GaNaGeSe3S (space group P1) by hybrid DFT (HSE06) → excess enthalpy over a mechanical mixture of I-4 NaGaGeS4 and I-4 NaGaGeSe4 0.811 meV atom⁻¹
Sn3SiGe3C3 (space group Cm) by DFT (r2SCAN) → atomic volume 17.6 Å³/atom
ZrCuAg (space group I4mm) by DFT (PBEsol) → elastic stiffness c13 117.6 GPa, elastic stiffness c33 188.5 GPa, elastic stiffness c44 58.29 GPa, intraband plasma frequency ωp (isotropic average) 2.713 eV, Drude plasma frequency for light polarized in the basal plane 3.068 eV, ωp ∥ c 1.803 eV
NaCl2 (space group C2/m) by DFT (PBEsol) → enthalpy of formation -1.26 eV atom⁻¹
WMoRuPt (space group Pmmm), on the lattice of NbMoRuPt by hybrid DFT (HSE06) → N(E) within ~0.2 eV of EF 0.429 states/eV per atom, average Fermi velocity 7.120 10⁵ m/s
AlFe2Si (space group Fm-3m) by DFT (LDA) → N(E) within ~0.4 eV of EF 0.810 states/eV per atom
BeBaSbH (space group P3m1) by PET-OMAD-S (machine-learned potential) → Voigt–Reuss–Hill shear modulus 34.42 GPa, VRH-averaged elastic modulus E 83.00 GPa, elastic stiffness c11 102.7 GPa, elastic stiffness c12 22.82 GPa, elastic stiffness c13 26.30 GPa, elastic stiffness c33 71.66 GPa
AgPtCa6 (space group Amm2) by DFT (r2SCAN) → N(E) within ~0.2 eV of EF 0.722 states/eV per atom